According to r2SCAN meta-GGA, the (101̄4) facet of Hf₃Ti₂Al₃ (space group R3̄m) has an E_surf of 2.07 J/m^2. According to Boltzmann equation in r2SCAN, Pd2InO4 (space group I41/a) has a coherence fraction κ_C/(κ_P + κ_C) at 300 K from r2SCAN BTE calculations of 4.17 % and a r2SCAN BTE mode-averaged phonon linewidth normalized by frequency at 300 K of 1.18 %. According to r2SCAN meta-GGA, the (01-15) surface of CaTiO3 (space group R-3c) has an E_surf of 1.22 J/m^2. According to r2SCAN, from the optical spectrum, Ca₂ScO₃ (space group P3̄m1) has a Drude plasma frequency of 3.69 eV. At the r2SCAN meta-GGA level, the (10-12) surface of Nb3AlC2 (space group P63/mmc) shows an E_surf of 2.41 J/m^2. At the r2SCAN+U level, CuMgP2O7 (space group P21/c) shows a calculated direct band gap of 2.55 eV. According to r2SCAN meta-GGA, scheelite-type lithium scandium tetrafluoride has a calculated E_gap of 7.00 eV. According to Boltzmann equation in r2SCAN, Hg₂PbGeP₄ (space group I4̄) has a coherence fraction κ_C/(κ_P + κ_C) at 300 K from r2SCAN BTE calculations of 3.53 % and a r2SCAN BTE mode-averaged phonon linewidth normalized by frequency at 300 K of 1.52 %. At the r2SCAN meta-GGA level, K₄MnBr₆ (space group R3̄c) shows a mean atomic volume of 32.7 A^3/atom. According to r2SCAN meta-GGA, Ti₃Ni₄Zn (space group R3̄m) has a ΔH_f of -0.38 eV/atom. At the r2SCAN, averaged at 300 K, over all directions level, Sc2GeTe4 (space group R-3m) shows a mean hole effective mass m_h* of 0.45 m₀. According to r2SCAN meta-GGA, the (110) facet of Ni₅Os₂ (space group C2/c) (spin-paired calculation) has a workfunction of 4.69 eV. At the HSE06 hybrid DFT level, Cu2HgGeTe2Se2 (space group C2) shows a calculated E_gap of 0.42 eV. According to r2SCAN meta-GGA, ErPtGe (space group Pnma) has a coherence length ξ of the defect-free superconductor calculated with the r2SCAN functional of 620 nm, a clean-limit London penetration depth (r2SCAN) of 58 nm, a λ_ep⟨(ħω)²⟩ with the r²SCAN functional of 83 meV² and an ω_log (r2SCAN) of 11.0 meV. At the isotropic Eliashberg theory in r2SCAN level, Y₃GeSe₂ (space group Immm) shows an isotropic Eliashberg T_c (r2SCAN) of 0.0 K. According to HSE06 hybrid DFT, InSb₃S₆ (space group P2₁/m) has a calculated E_gap of 1.09 eV. According to r2SCAN+rVV10, Ag₃SnTe₄ (space group I4̄2m) (remark: without scattering by electrons; metallic, and in good metals electrons carry most of the heat; the lattice part leaves out scattering by electrons, so may be too high) has a Wiedemann-Franz electronic thermal conductivity κ_el at 300 K in PBEsol with spin-orbit coupling of 12.00 W/m·K, an a-axis lattice thermal conductivity at 300 K (r2SCAN, phonon BTE) of 1.33 W/m·K, a component of the lattice thermal conductivity tensor along b at 300 K (DFT-r2SCAN, BTE) of 1.33 W/m·K, a lattice thermal conductivity along the c axis at 300 K (BTE, r2SCAN) of 1.62 W/m·K, a κ_L (avg., isotopically pure, 300 K, r2SCAN-BTE) of 1.43 W/m·K and a lattice thermal conductivity along the most conductive direction at 300 K (BTE, r2SCAN) of 1.62 W/m·K. At the PBEsol with the coupling to phonons level, Ba2AuIn5 (space group Amm2) shows a linear specific heat coefficient of 10.68 mJ/(mol K²). At the r2SCAN meta-GGA level, stannite Cu₂HgSiTe₄ shows a mean atomic volume of 28.0 A^3/atom. At the AMSET without the carriers' screening of phonons (r2SCAN's bands fitted to HSE06's, with spin-orbit coupling) level, Na₂MgSiO₄ (space group Pc) shows a POP share of the total hole scattering rate at 900 K (pure crystal) of 85 %, a ratio of the maximum p-type power factor along the best axis to the worst-axis power factor at the same carrier concentration (AMSET, 900 K) of 2.3, a maximum p-type power factor along the best axis at 900 K from AMSET of 0.6 μW/(cm K²), a hole conductivity σ_p from AMSET (10¹⁹ holes/cm³, 900 K) of 0.00 S/cm and a hole mobility at p = 10¹⁹ cm⁻³ and 900 K (AMSET) of 0.0 cm²/Vs. According to r2SCAN meta-GGA, La₃IrO₇ (space group Cmcm) has a net magnetization of 0.00 μ_B/atom. At the r2SCAN+rVV10 level, K₃Ta₇O₁₉ (space group P6₃/m) shows a density ρ of 7.86 g/cc and an E_coh per atom of 6.79 eV/atom. According to r2SCAN+rVV10, the (211) facet of SrMgIn₂ (space group Pnma) has a workfunction of 3.59 eV. According to r2SCAN meta-GGA, the (100) surface of YNiSi2 (space group Cmcm) (no spin) has an E_surf of 1.66 J/m^2.